At the ωB97X-D3(BJ) level, gaseous CFClBrI⁺ (doublet, cation of: bromochlorofluoroiodomethane) shows an unpaired spin population on fluorine from Hirshfeld analysis of 0.00, an unpaired spin population on chlorine from Hirshfeld analysis of 0.00, an unpaired spin population on bromine from Hirshfeld analysis of 0.33 and an unpaired spin population on iodine from Hirshfeld analysis of 0.65.